At the vdW-DF3-opt2 level, the (001) surface of AuAgSn2 [P21/m] (21.1 Å film) (remark: doubtful: it includes the strain energy of another functional's geometry) shows a surface energy σ of 0.64 J/m2.

According to r2SCAN+SOC, As on the Si site (As_Si) in V3C2Si [P6_3/mmc, hexagonal] (1 in 8) has a density of states N(E) averaged over approximately E_F ± 0.4 eV of 0.676 states/eV per atom.

According to GW (G0W0 from HSE06), MgZnGa4O8 [R3m, rhombohedral] has a calculated maximum bandgap in the neighbourhood of the Fermi energy of 4.942 eV and a calculated energy gap between occupied and unoccupied states of 4.942 eV. Measurements on Zn0.5Mg0.5Ga2O4 (alloy, spinel, Fd-3m) find a band gap of 4.75 eV (single crystal).

According to SOGGA11, Zn on the Co site (Zn_Co) (3-fold site) in Mn2Co21B6 [Fm-3m, cubic] (1 in 21) (remark: doubtful: it includes the strain energy of another functional's geometry) has an energy of substitution of 0.62 eV.

According to PBEsol+DMFT, ZrTi2SnS8 [P2/m, monoclinic] has a largest paramagnetic-state d-shell local moment at long times of 0.000 μ_B and a largest instantaneous d-electron local moment of 1.422 μ_B.

At the HISS level, GaAlNAs (100) [Pmn2_1, orthorhombic] (8.7 Å film) shows a VBM depth below vacuum of 5.73 eV.

According to revTPSS, a sheet of PoHgSe2 [C2/m] (4 layers) has a calculated band-gap energy of 0.57 eV.

According to r2SCAN, a neutral vacant Ga site (Va_Ga) (site 5 of 5) in InGa5N5Sb [P3m1, trigonal] (36-atom cell, from the pure elements) has a defect formation energy of 6.23 eV.

At the r2SCAN level, O substituting for N in willemite-II Si3N4 [I-43d] (1 in 16) shows a cell length a of 6.459 Å, a mean dopant–neighbour distance over the 3 closest atoms of 1.818 Å and a ΔV/V (per-atom volumes) of 0.823 %.

At the r2SCAN+D4 level, a neutral Cu interstitial in CuF3 [Im-3] (32-atom cell) shows a density of states N(E) averaged over approximately E_F ± 0.4 eV of 0.442 states/eV per atom.

At the PBEsol level, W5Ag2 (110) [C2/m, monoclinic] (13.1 Å film) shows a work function of 4.65 eV.

According to HSE06, SrTlO2Br (010) [P2_1/m, monoclinic] (6.5 Å film) has a surface energy σ of 0.36 J/m2.

According to HSE06, a (001) thin film of In2HfO5 (about 11 Å thick (on the ordered crystal's own axes), with Ga for the outermost In) has a VBM depth below vacuum of 7.86 eV.

According to HISS, V3Cu (100) [Cmmm, orthorhombic] (9.2 Å film) (remark: doubtful: it includes the strain energy of another functional's geometry) has a surface energy σ of 2.51 J/m2.

According to r2SCAN+rVV10, Ag7AuAlGeSb [Cm] has a density of states N(E) averaged over approximately E_F ± 0.4 eV of 0.297 states/eV per atom.

At the r2SCAN level, BaS6 [C2/c, monoclinic] shows a heat of formation of -0.65 eV/atom.

According to PBEsol+DMFT, Co2Ge [Pnma] has a largest paramagnetic-state d-shell local moment at long times of 0.378 μ_B, a largest instantaneous d-electron local moment of 1.451 μ_B and a m*/m_band of 1.702.

At the r2SCAN level, YZn4Ga2 (100) [Cmmm, orthorhombic] (10.1 Å film) shows a work function of 4.32 eV.

According to SevenNet-l3i5 (machine-learned potential), NbAuAl [P-6m2, hexagonal] has a mean atomic volume of 17.0 Å^3/atom.

At the MEAM (force field) level, Co6Pd [I4/mmm] shows a mean atomic volume of 11.6 Å^3/atom.

According to vdW-DF2, As on the C site (As_C) in BaNCOI [Pnma, orthorhombic] (1 in 8) has a cell spin magnetic moment of 1.003 μ_B and a maximum local spin moment of 0.304 μ_B.

According to HSE06, a two-dimensional structure of Ge2Te3 [P-31m, trigonal] (4 layers) has a density of states N(E) averaged over approximately E_F ± 0.2 eV of 0.295 states/eV per atom.

According to r2SCAN0, Cd5HgS3Se3 [Cm, monoclinic] has a calculated band-gap energy of 2.29 eV.

According to HSE06, LaIrZn (010) [Pnma, orthorhombic] (8.3 Å film) has a calculated band-gap energy of 0.00 eV.